First-principles data

We ran HSE06 on MgSiF₆ (R3̄, rhombohedral) (remark: doubtful) and found that its directionally averaged hole effective mass (harmonic mean) is 4.217 m0.
When ordered BaLaCuS₂Te₀.₅Se₀.₅ (Amm2, orthorhombic) is calculated with r²SCAN (remark: doubtful), the directionally averaged hole effective mass (harmonic mean) is 0.808 m0.
When CsCd₂BO₃Cl₂ (R32, rhombohedral) is calculated with MS1, the directionally averaged hole effective mass (harmonic mean) is 2.169 m0.
When Ag2MgI4 (P-42m) is calculated with PBEsol, the directionally averaged hole effective mass (harmonic mean) is 0.587 m0, the Hill shear modulus is 5.89 GPa, the VRH Young's modulus is 15.74 GPa, the C11 is 21.39 GPa and the C12 is 12.54 GPa.
When Cs₂AgAs (Cmcm, orthorhombic) is calculated with MGGAC, the directionally averaged hole effective mass (harmonic mean) is 1.497 m0.
When RbCuTe (P6₃/mmc, hexagonal) is calculated with PBEsol, the directionally averaged hole effective mass (harmonic mean) is 0.162 m0, the Hill shear modulus is 19.41 GPa, the VRH Young's modulus is 48.57 GPa, the C11 is 83.19 GPa and the C12 is 33.84 GPa.
When ordered In₀.₂₅Al₀.₇₅Sb₀.₂₅As₀.₇₅ (P3m1, trigonal) is calculated with PBEsol, the directionally averaged hole effective mass (harmonic mean) is 0.179 m0, the Hill shear modulus is 31.48 GPa, the VRH Young's modulus is 80.74 GPa, the C11 is 107.1 GPa and the C12 is 42.89 GPa.
When Cs₂Sn₂O₃ (R3̄m, rhombohedral) is calculated with r²SCAN, the directionally averaged hole effective mass (harmonic mean) is 0.266 m0.
We ran r²SCAN on RbAlBr₅Cl (P1, triclinic) (remark: doubtful) and found that its directionally averaged hole effective mass (harmonic mean) is 6.029 m0.
We ran PBEsol on Na₅HBr₃F (Cm, monoclinic) (remark: doubtful) and found that its directionally averaged hole effective mass (harmonic mean) is 3.791 m0.
We ran PBEsol on CuHg₂AlS₄ (I4̄, tetragonal) (remark: doubtful: the gap is so narrow that the bands may be inverted) and found that its directionally averaged hole effective mass (harmonic mean) is 0.144 m0.
When Li₂TiSe₃ (Imm2, orthorhombic) is calculated with mTASK (remark: doubtful), the directionally averaged hole effective mass (harmonic mean) is 1.832 m0.